First-principles data

| compound | symmetry | method | bulk modulus [GPa] |
|---|---|---|---|
| orthorhombic YbBr$_{2}$ | Pnnm, no. 58 | r2SCAN+rVV10 | 27 |
| Y2HfS5 | Pnma | r²SCAN | 92 |
| orthorhombic Mn$_{8}$Sn$_{2}$B$_{3}$ | Pmmn, no. 59 | r²SCAN | 109 |
| orthorhombic SrCaCuSb$_{2}$ | Cmc2$_{1}$, no. 36 | r2SCAN+rVV10 | 43 |
| YRhAg2 | I4/mmm | r²SCAN | 112 |
| monoclinic LiFeSiO$_{4}$ | Pc, no. 7 | r2SCAN+U | 64 |
| Ba2SiSe3S | P21/m | r2SCAN+rVV10 | 30 |
| cubic YScRh$_{2}$ | Fm-3m, no. 225 | r²SCAN | 131 |
| tetragonal ZrCu$_{2}$Al$_{5}$ | I4/mmm, no. 139 | r²SCAN | 121 |
| tetragonal Lu$_{2}$FeGa$_{8}$ | P4/mmm, no. 123 | r²SCAN | 83 |
| tetragonal ordered Ni$_{3}$Ge$_{0.75}$Si$_{0.25}$ | P4/mmm, no. 123 | r²SCAN | 221 |
| Ba6Rh2PtAg | R3 | r²SCAN | 25 |
| monoclinic K$_{2}$FeP$_{2}$S$_{6}$ | P2$_{1}$/c, no. 14 | r²SCAN | 18 |
| monoclinic PdAsSe$_{4}$ | P2/m, no. 10 | r2SCAN+rVV10 | 42 |
| KEuCr2O8 | C2/m | r²SCAN | 20 |
| hexagonal CaIr$_{6}$Si$_{4}$ | P-6m2, no. 187 | r²SCAN | 247 |
| monoclinic Ca$_{2}$NiAsO$_{6}$ | P2$_{1}$/m, no. 11 | r2SCAN+U | 155 |
| Y2Si3O3N4 | P-421m | r²SCAN | 171 |
| tetragonal Y$_{2}$ScZn$_{3}$ | P4/mmm, no. 123 | r²SCAN | 71 |
| rhombohedral RbCeTe$_{2}$ | R-3m, no. 166 | r2SCAN+rVV10 | 29 |
| Hf5TiRu4 | P4/mmm | r²SCAN | 172 |
| orthorhombic LiCaGe$_{2}$ | Pnma, no. 62 | r²SCAN | 46 |
| monoclinic NaSCN·2H$_{2}$O | C2/c, no. 15 | r2SCAN+rVV10 | 20 |
| triclinic C$_{6}$H$_{10}$N$_{4}$O$_{8}$S$_{2}$Zn | P-1, no. 2 | r2SCAN+rVV10 | 33 |